With r²SCAN, we obtain for tetragonal SnZnNa2S4(121) surface a surface energy per unit area of 0.49 J m⁻². With r²SCAN, we obtain for the (010) surface of Nb3C2 (C2/m) a surface energy per unit area of 2.08 J m⁻².